First-principles data

r²SCAN predicts that a (110)-oriented Zn$_4$Pt$_2$La surface (P4$_2$/mnm) has a surface energy per unit area of 1.25 J/m².